Calculations on As on Si's site in 3C-SiC (F-43m) (charge +1, no free-carrier scattering, 1e20 defects/cm³, 300 K, relaxation-time approximation) with r2SCAN + T-matrix and Boltzmann transport (remark: this method missed its lab check on dopants that give free carriers; the defect's scattering is probably a little low; may not be converged in the phonon mesh) yield a phonon frequency (below which 50% of the heat is carried) of 2.9 THz and a phonon mean free path (below which 50% of the heat is carried) of 980 nm.